Calculated properties

Task: estimate the r²SCAN+rVV10 and HSE06 result for Cs2MnSe2 in Ibam.
Answer: highest longitudinal-optic (LO) polar mode frequency 234 cm^-1

Task: estimate the HSE06 with spin–orbit coupling result for Ca2MgBi2 in Cmc21.
Answer: intrinsic c-axis thermopower at 300 K 374 μV/K, intrinsic c-axis thermopower at 600 K 224 μV/K and intrinsic c-axis thermopower at 900 K 166 μV/K